{"formula": "amorphous InGaZnO4 (cooled at 270 K/ps)", "case": "O atom (bonded to 1 In and 2 Zn; to 1 In, 1 Ga and 2 Zn without the defect; 2.90 Å from the defect) at an O vacancy (charge 0; the missing O was bonded to 1 In, 1 Ga and 1 Zn; nearest metals Ga at 1.6 Å, In at 2.4 Å, Zn at 2.5 Å, Zn at 2.8 Å and In at 3.0 Å)", "xc": "r2SCAN", "remark": "not checked against measurements; a learned potential made the glass; it may ionize in a larger cell; with the core hole its sign may differ", "initial-state O 1s binding-energy shift (relative to its element's mean in the defect-free film) [eV]": -0.17, "initial-state O 1s binding-energy shift (relative to the same atom without the defect) [eV]": -0.04}